{"formula": "Sr2NbSnO6", "sg": "#123", "xc": "LAK", "average DOS within approximately ±0.2 eV of the Fermi level [states/eV per atom]": 0.328}
{"formula": "Mg2SiO4", "sg": "#164", "case": "under uniaxial strain of +2% in the [0001] direction", "xc": "DFT (PBEsol)", "a [Å]": 5.920, "cell length c [Å]": 4.886, "theoretical density [g cm⁻³]": 3.151, "average nearest-neighbor distance ⟨dNN⟩ [Å]": 1.782, "distance from silicon to the closest atom in its first coordination shell [Å]": 1.634, "maximum first-shell bond length around silicon [Å]": 1.666, "expt.": "unstrained Mg2SiO4 (Pnma): density = 3.222 g/cm³ (300 K)"}
{"formula": "ordered Si0.875Ge0.125", "sg": "#215", "xc": "GFN1-xTB (tight binding)", "calculated direct gap Eg,dir [eV]": 0.233}
{"formula": "CoAg2Cu", "sg": "#10", "case": "+0.8% biaxial strain parallel to (010)", "xc": "DFT (PBEsol)", "maximum first-shell bond length around cobalt [Å]": 2.743}
{"formula": "CuZn2Te3", "sg": "#156", "case": "2 GPa", "xc": "r2SCAN+D3(BJ)", "average DOS within approximately ±0.2 eV of the Fermi level [states/eV per atom]": 0.359}
{"formula": "VFeGe", "sg": "#189", "xc": "r2SCAN meta-GGA", "remark": "doubtful: it includes the strain energy of another functional's geometry", "formation energy [eV per atom]": -0.15}
{"formula": "ordered Sn1.5Ge1.5N4", "sg": "#6", "case": "-3% biaxial strain parallel to (001)", "xc": "DFT (PBEsol)", "maximum first-shell bond length around germanium [Å]": 1.880, "lattice strain Δd/d0 of the (001) planes [%]": 2.375}
{"formula": "ordered NbAs0.125P0.875", "sg": "#5", "xc": "PET-MAD-S 1.6 (machine-learned potential)", "formation energy [eV per atom]": -1.07}
{"formula": "Sc4Te3", "sg": "#166", "xc": "PET-OMat-S (machine-learned potential)", "Hill-averaged shear modulus GH [GPa]": 26.38, "Hill-averaged Young's modulus [GPa]": 68.79, "c11 [GPa]": 90.66, "c12 [GPa]": 29.92, "c13 [GPa]": 50.29, "c33 [GPa]": 85.86}
{"formula": "ordered Ta0.25Nb0.75S2", "sg": "#10", "xc": "r2SCAN meta-GGA", "average DOS within approximately ±0.4 eV of the Fermi level [states/eV per atom]": 0.544}
{"formula": "rock-salt GaAs", "sg": "Fm-3m", "case": "on the lattice of AlAs", "xc": "DFT (PBEsol)", "average nearest-neighbor distance ⟨dNN⟩ [Å]": 2.628, "average nearest-neighbor distance at the 6-coordinate Ga site [Å]": 2.628}
{"formula": "3C-SiC", "sg": "#216", "case": "-0.5% biaxial strain parallel to (111)", "xc": "DFT-LDA", "calculated energy gap [eV]": 1.27, "expt.": "unstrained SiC (3C, F-43m): band gap = 2.2 eV (bulk)"}
{"formula": "Al3Ta3N8", "sg": "#166", "xc": "PET-OMAD-S (machine-learned potential)", "Hill-averaged shear modulus GH [GPa]": 110.2, "Hill-averaged Young's modulus [GPa]": 284.9, "c11 [GPa]": 410.5, "c12 [GPa]": 173.2, "c13 [GPa]": 100.4, "c33 [GPa]": 489.8}
{"formula": "GaAl2BAs4", "sg": "Cm", "case": "at 3 GPa", "xc": "DFT (PBE)", "volume [Å3/atom]": 20.3}
{"formula": "SrAs2O6", "sg": "#162", "xc": "PBE0@PBE", "calculated energy gap [eV]": 6.36}
{"formula": "Hf2ZrTiO8", "sg": "Pmm2", "case": "at 10 GPa", "xc": "optB88-vdW", "remark": "doubtful: the differences between the cells may be largely numerical noise or rounding", "conduction-band effective mass [m_0]": 1.27}